{"formula": "Al1 Ga2 N3 Sn6", "sg": "C2/m", "xc": "DFT-PBEsol", "bulk modulus K [GPa]": 66}
{"formula": "Ca1 Cr1 Rh2", "sg": "P4/mmm", "case": "at 3 GPa", "xc": "DFT (r2SCAN)", "magnetic moment per atom [μB/atom]": 0.66}
{"formula": "Ca1 Ge2 S3", "sg": "P-3m1", "xc": "DFT-PBEsol", "remark": "without LO-TO splitting", "highest optical phonon frequency at Γ [cm-1]": 278}
{"formula": "Nb1 Pt4 Se8 Te2", "sg": "P3m1", "case": "at 0.5 GPa", "xc": "HSE06+D3(BJ)", "volume [Å^3/atom]": 20.2}
{"formula": "As1 Ga1 In2 P2", "sg": "I4mm", "xc": "hybrid DFT (HSE06)", "DOS within ~0.2 eV of EF [states/eV per atom]": 0.402}
{"formula": "C2 Si1 W1", "sg": "R3m", "case": "+1.6% uniaxial strain along [1-100], other dimensions held", "xc": "DFT (LDA)", "theoretical VBM–CBM gap [eV]": 0.00}
{"formula": "YFeCd5", "sg": "P4/mmm", "xc": "hybrid DFT (HSE06)", "remark": "not the ground state", "DOS within ~0.4 eV of EF [states/eV per atom]": 0.490, "largest local magnetic moment (spin contribution) [Bohr magnetons]": 3.457}
{"formula": "Cd1 Mg5 Se6", "sg": "P3m1", "xc": "DFT (r2SCAN)", "elastic stiffness c33 [GPa]": 84.77, "elastic stiffness c44 [GPa]": 15.09, "VRH Poisson's ratio": 0.346, "vL (polycrystal) [km s⁻¹]": 4.479, "S-wave velocity of the polycrystalline material [km s⁻¹]": 2.175, "θD from elastic constants [K]": 243.7}
{"formula": "Pd6 Sc1 Ti1", "sg": "P4/mmm", "case": "+2% biaxial strain in the (001) plane, other dimensions held", "xc": "vdW-DF2", "theoretical VBM–CBM gap [eV]": 0.00}
{"formula": "NbF4", "sg": "I4/mmm", "case": "+3% biaxial strain in the (001) plane, other dimensions held", "xc": "DFT (LDA)", "DOS within ~0.2 eV of EF [states/eV per atom]": 0.589, "strain energy [meV/atom]": 24.16, "avg. in-plane stress (+ = tension) [GPa]": 9.958}
{"formula": "Ni1 Pt4 Ru1 Si4", "sg": "Amm2", "xc": "BEEF-vdW", "E_f [eV atom⁻¹]": -0.51}
{"formula": "CuInSb", "sg": "I4mm", "xc": "DFT (r2SCAN)", "E_f [eV atom⁻¹]": 0.20}
{"formula": "Ca1 Cd1 Cl6 In2", "sg": "R3", "xc": "AM05", "E_f [eV atom⁻¹]": -1.42}
{"formula": "Hf1 In6 Zr1", "sg": "P4/mmm", "xc": "vdW-DF-cx", "remark": "doubtful: it includes the strain energy of another functional's geometry", "ΔE relative to the P4/nmm configuration [meV/atom]": -0.073}
{"formula": "Ba1 Ge2 Te3", "sg": "P-3m1", "xc": "PET-MAD-S 1.6 (machine-learned potential)", "elastic stiffness c44 [GPa]": 39.71, "VRH Poisson's ratio": 0.244, "vL (polycrystal) [km s⁻¹]": 3.619, "S-wave velocity of the polycrystalline material [km s⁻¹]": 2.105, "θD from elastic constants [K]": 218.9}
{"formula": "As1 B2 Sb1", "sg": "Cm", "case": "+1% uniaxial strain along [100]", "xc": "DFT (LDA)", "theoretical VBM–CBM gap [eV]": 0.59}